Computed values

1. Pt₄Ni₄Ge₃Si₅ [#6]: GGA-PBEsol DOS within ~0.4 eV of E_F 0.282 states/eV per atom
2. Si₃CGe₂ [#44], +1.6% biaxial strain in the (001) plane, indexed on the ordered cell: r²SCAN DOS within ~0.4 eV of E_F 0.062 states/eV per atom
3. MgRuSn₄ [#140], Cd_Mg, 1/4 substitution: BLYP (remark: doubtful) DOS within ~0.4 eV of E_F 0.258 states/eV per atom
4. In₃Sb [#221], neutral v_Sb, supercell size: 32 atoms: LDA DOS within ~0.4 eV of E_F 0.484 states/eV per atom
5. TaGe2 [P3212], neutral Ta-on-Ge antisite, 27-atom cell: GGA-PBE DOS within ~0.4 eV of E_F 0.351 states/eV per atom
6. SrCo2As2 [I4/mmm], Pt substituting for Co, 1 in 10: GGA-PBE DOS within ~0.4 eV of E_F 0.704 states/eV per atom, spin polarization near the Fermi level 11.45 %, total magnetic moment per cell 5.651 Bohr magnetons, maximum local spin moment 0.654 Bohr magnetons
7. Sc₄AlCu₃ [#229]: GGA-PBE DOS within ~0.4 eV of E_F 0.826 states/eV per atom, energy of mixing ΔE_mix (reference states: ScCu and ScAl, both in space group Pm3̄m) 17.87 meV atom⁻¹
8. PtNi₃Ge₂Si₂ [#6], neutral Ptᵢ, supercell size: 32 atoms: r²SCAN DOS within ~0.4 eV of E_F 0.296 states/eV per atom
9. Ti₂MnOs [#225]: GGA-PBE DOS within ~0.4 eV of E_F 0.698 states/eV per atom
10. TaRhCo₂ [#123], neutral v_Co, supercell size: 32 atoms: GGA-PBEsol DOS within ~0.4 eV of E_F 0.977 states/eV per atom
11. NbC [#187]: r²SCAN DOS within ~0.4 eV of E_F 0.716 states/eV per atom
12. HfZrMo₃W [#160]: optB88-vdW DOS within ~0.4 eV of E_F 0.589 states/eV per atom
13. CaIn₂Si₂ [#99], Pb_In (site 1 of 2), Pb doping level: 12.5%: GGA-PBE DOS within ~0.4 eV of E_F 0.201 states/eV per atom
14. ZrTiSi₂ [#26], neutral Ti_Zr, supercell size: 32 atoms: r²SCAN DOS within ~0.4 eV of E_F 0.358 states/eV per atom
15. Pd₂Ni₂SiGe₃ [#6]: optB88-vdW DOS within ~0.4 eV of E_F 0.339 states/eV per atom
16. SrCaCu₁₀ [#191], neutral v_Cu (site 1 of 3), supercell size: 36 atoms: GGA-PBE DOS within ~0.4 eV of E_F 0.393 states/eV per atom
17. ScAgGe [#157], neutral Scᵢ, supercell size: 27 atoms: r2SCAN+D3(BJ)-ATM (remark: doubtful: a label or description may not fit the structure that was computed) DOS within ~0.4 eV of E_F 0.411 states/eV per atom
18. SnSi3 [P1], B substituting for Si (site 9 of 9), 1 in 18: r²SCAN DOS within ~0.4 eV of E_F 0.083 states/eV per atom
19. Al3InPAs2Sb [Amm2]: r²SCAN DOS within ~0.4 eV of E_F 0.345 states/eV per atom, energy of mixing ΔE_mix (reference states: In₄PAs₂Sb and Al₄PAs₂Sb, both in space group Cmmm) 20.99 meV atom⁻¹
20. MoGeSi [#31], Al_Ge (10-fold site), Al doping level: 25%: GGA-PBE DOS within ~0.4 eV of E_F 0.259 states/eV per atom
21. MoTaTe₄ [#187], neutral v_Te (next to 3 Mo), supercell size: 24 atoms: GGA-PBE DOS within ~0.4 eV of E_F 0.575 states/eV per atom
22. Hf₃Zr₂C₅ [#166]: r2SCAN+SOC DOS within ~0.4 eV of E_F 0.130 states/eV per atom
23. Si₂GeC [#115]: GGA-PBE DOS within ~0.4 eV of E_F 0.184 states/eV per atom
24. Si₄Ge₃Sn [#156]: r²SCAN DOS within ~0.4 eV of E_F 0.080 states/eV per atom